Computed values

compound; symmetry; case; method; remark; result
Al1 H5 Li2; #123; -; SevenNet-l3i5 (machine-learned potential); without LO-TO splitting; highest Γ-point phonon frequency 2056 cm⁻¹
Cu1 Fe7; #225; -; r²SCAN+rVV10; -; V/N 11.9 Å³/atom
SrCaAu2In8; Pmm2; -; PBEsol; -; V/N 25.0 Å³/atom
Hf1 S6 Sn2; #12; -; LMBJ; -; average electron effective mass 0.88 m_0
Co1 Pt6 Sn1; #123; (001) biaxial strain, ε∥ = +2%, ε⊥ = 0; N12; -; net spin moment 0.43 μB/atom
Pd1 Pt1 Sb2 Yb2; #115; -; PBEsol; -; "Voigt–Reuss–Hill shear modulus 37.16 GPa; Hill-averaged Young's modulus 98.13 GPa; C11 140.1 GPa; C12 68.21 GPa; C33 143.1 GPa; C44 35.96 GPa"
Cu11 Ru1; #12; -; r2SCAN; -; compression modulus 173 GPa
Cr1 Fe1 Ta2; #225; -; r2SCAN; -; "a-axis lattice constant 6.109 Å; ρ_calc 13.68 g/cm^3; nearest-neighbor distance averaged over all atoms 2.645 Å"
C24H56BiI9N4; #2; +3% [010] uniaxial strain; r²SCAN+SOC; -; mh* (harmonic average over directions) 3.952 m_0
Co1 Nb1 Ta2 Zr2; #12; under uniaxial strain of +2% in the [001] direction, other dimensions fixed; MS1; -; density of electronic states g(E) within roughly 0.2 eV on either side of the Fermi level 0.730 states/eV per atom
FePtNi4; Cmmm; +3% biaxial strain in the (100) plane; r2SCAN; -; net spin moment 1.10 μB/atom
Se2 Ta1 Te2 Zr1; #164; external pressure of 2 GPa; rVV10; -; density of electronic states g(E) within roughly 0.2 eV on either side of the Fermi level 0.506 states/eV per atom
C6H4Br2O2Te; Pc; on the lattice of C6H4Br2O2Se; MS0; -; mh* (harmonic average over directions) 1.938 m_0
Cl6 Fe1 In2 Pb1; #148; -0.8% [11-20] uniaxial strain; HSE06; -; net spin moment 0.40 μB/atom
Co1 Pd1 Rh1 Zr1; #47; -; OFR2; -; net spin moment 0.39 μB/atom
PtIn4; Im-3m; -; PBEsol; -; E_form -0.09 eV atom⁻¹